Calculated properties

Task: estimate the HSE06 result for the (110) surface of Cu8Ge (I4/mmm) (10.7 Å film).
Answer: DOS near EF (about ±0.2 eV) 0.248 states/eV per atom

Task: estimate the r2SCAN result for PdTiZr (No. 129).
Answer: DOS near EF (about ±0.2 eV) 0.781 states/eV per atom

Task: estimate the PBEsol result for MgPdZnZr(110) (No. 216) (18.3 Å film).
Answer: DOS near EF (about ±0.2 eV) 0.546 states/eV per atom

Task: estimate the HISS result for Ca4Mg (I4/m).
Answer: DOS near EF (about ±0.2 eV) 0.837 states/eV per atom

Task: estimate the LDA result for the (001) surface of Mo3IrPt2 (P2/m) (13.3 Å film).
Answer: DOS near EF (about ±0.2 eV) 0.771 states/eV per atom

Q: What does r²SCAN+D3(BJ) give for NbRh(101) (No. 123) (11.4 Å film) (remark: doubtful: the cells may differ in a second way, such as a distortion that only some of them made, so their differences needn't come from the stated change)?
A: The DOS near EF (about ±0.2 eV) is 0.649 states/eV per atom.

Q: What does r2SCAN give for the (110) surface of Pt2AuZn3 (P4/mmm) (4.0 Å film)?
A: The DOS near EF (about ±0.2 eV) is 0.380 states/eV per atom.

Task: estimate the HSE06 result for Mg2Tl (No. 189).
Answer: DOS near EF (about ±0.2 eV) 0.321 states/eV per atom

Task: estimate the LDA result for the (001) surface of Ni5GeAs2 (Immm) (11.2 Å film).
Answer: DOS near EF (about ±0.2 eV) 0.631 states/eV per atom

Q: What does PBEsol give for Co3Ru2(001) (No. 71) (12.6 Å film)?
A: The DOS near EF (about ±0.2 eV) is 1.498 states/eV per atom, the spin polarization P close to the Fermi level is -16.26 % and the maximum spin magnetic moment on a single atom is 1.462 μ_B.

Q: What does optB88-vdW give for a sheet of WSnS2Te2 (Cm) (3 layers)?
A: The DOS near EF (about ±0.2 eV) is 0.389 states/eV per atom.

Q: What does r²SCAN+SOC give for AsPdS(001) (No. 198) (5.9 Å film)?
A: The DOS near EF (about ±0.2 eV) is 0.423 states/eV per atom.

Task: estimate the PBEsol result for CaSn2(11-20) (No. 166) (8.8 Å film).
Answer: DOS near EF (about ±0.2 eV) 0.640 states/eV per atom

Task: estimate the vdW-DF-cx result for the (010) surface of RuIrCo3 (Imm2) (5.3 Å film).
Answer: DOS near EF (about ±0.2 eV) 1.988 states/eV per atom, spin polarization P close to the Fermi level -30.39 % and maximum spin magnetic moment on a single atom 1.610 μ_B

Task: estimate the HSE06 result for the (001) surface of ZrVGe (I4/mmm) (21.6 Å film).
Answer: DOS near EF (about ±0.2 eV) 0.355 states/eV per atom

Task: estimate the r²SCAN+SOC result for C2Hf2N3Nb3 (No. 12).
Answer: DOS near EF (about ±0.2 eV) 0.341 states/eV per atom

Q: What does HSE06+D3(BJ) give for a freestanding sheet of alpha-triniobium octabromide (2 layers)?
A: The DOS near EF (about ±0.2 eV) is 0.483 states/eV per atom.

Q: What does r²SCAN+SOC give for Hf2RuZn(110) (No. 123) (9.1 Å film) (remark: doubtful)?
A: The DOS near EF (about ±0.2 eV) is 0.556 states/eV per atom.

Task: estimate the optB88-vdW result for IrMoO6Ru (No. 156).
Answer: DOS near EF (about ±0.2 eV) 0.290 states/eV per atom, spin polarization P close to the Fermi level -6.59 % and maximum spin magnetic moment on a single atom 1.601 μ_B

Q: What does HSE06 give for Au2Sb(11-20) (No. 194) (10.4 Å film) (remark: doubtful)?
A: The DOS near EF (about ±0.2 eV) is 0.463 states/eV per atom.

Q: What does HSE06 give for AgCu4 (No. 123)?
A: The DOS near EF (about ±0.2 eV) is 0.238 states/eV per atom.

Task: estimate the HSE06 result for AuPt2Sn4(10-11) (No. 166) (11.3 Å film).
Answer: DOS near EF (about ±0.2 eV) 0.266 states/eV per atom

Task: estimate the r2SCAN result for the (110) surface of NpTe (Fm-3m) (10.8 Å film) (remark: doubtful).
Answer: DOS near EF (about ±0.2 eV) 0.783 states/eV per atom

Task: estimate the GAM result for Nb8W(110) (No. 139) (6.9 Å film).
Answer: DOS near EF (about ±0.2 eV) 1.326 states/eV per atom

Q: What does mTASK give for the (001) surface of FeAlGe (P4/nmm) (16.4 Å film)?
A: The DOS near EF (about ±0.2 eV) is 0.463 states/eV per atom.

Task: estimate the optB86b-vdW result for Al3Ni2Pd(101) (No. 123) (11.1 Å film).
Answer: DOS near EF (about ±0.2 eV) 0.464 states/eV per atom

Task: estimate the LDA result for AlCoCu (No. 11).
Answer: DOS near EF (about ±0.2 eV) 0.983 states/eV per atom, spin polarization P close to the Fermi level -58.03 % and maximum spin magnetic moment on a single atom 1.240 μ_B

Task: estimate the PBEsol result for SrZnSi (P63/mmc).
Answer: DOS near EF (about ±0.2 eV) 0.243 states/eV per atom

Q: What does PBEsol give for Ag4Ba3Sn2 (No. 12)?
A: The DOS near EF (about ±0.2 eV) is 0.701 states/eV per atom, the VRH shear modulus G is 11.51 GPa, the isotropic Young's modulus in the Voigt–Reuss–Hill (VRH) scheme is 31.38 GPa, the Voigt-Reuss-Hill Poisson ratio ν_VRH is 0.363, the aggregate compressional wave velocity VP is 2.867 km/s and the polycrystalline shear wave velocity is 1.328 km/s.

Task: estimate the r²SCAN+SOC result for Nb4O5(001) (No. 137) (9.6 Å film).
Answer: DOS near EF (about ±0.2 eV) 0.349 states/eV per atom

Q: What does LDA give for Al2Ca3Si2 (No. 71)?
A: The DOS near EF (about ±0.2 eV) is 0.287 states/eV per atom.

Task: estimate the HSE06 result for Co3Si (Pmmn).
Answer: DOS near EF (about ±0.2 eV) 0.205 states/eV per atom, spin polarization P close to the Fermi level 17.82 % and maximum spin magnetic moment on a single atom 1.805 μ_B